{"formula": "tetragonal InSnO2F", "sg": "P4mm", "xc": "r²SCAN+rVV10", "monolayer thickness between outermost atomic centers [angstrom]": 4.01, "lattice strain on going from bulk to free-standing monolayer [%]": -2.6, "interlayer d-spacing of the bulk [angstrom]": 4.83, "d_min (interlayer, atom to atom) [angstrom]": 2.79}